Simulation summary

Compound; Case; Theory; Remark; Mean energy of the lowest Zr d level in the conduction band above the valence band edge [eV]; Minimum energy of the lowest Zr d level in the CB, measured from the valence band maximum [eV]; Upper band edge of the lowest Zr d-like conduction-band state above the valence band maximum [eV]; Fractional occupation of the lowest Zr d level in the CB [%]; Localisation on the Zr atom of the lowest Zr d band in the conduction band [%]
rutile GeO2 (P42/mnm) containing 1.5×10²¹ cm⁻³ substitutional Zr on Ge sites (4.17% site fraction); without spin-orbit coupling, periodic arrangement of neutral dopant atoms, undoped bulk r2SCAN cell dimensions; r2SCAN; not checked against measurements; 4.35; 4.24; 4.47; 0.0; 62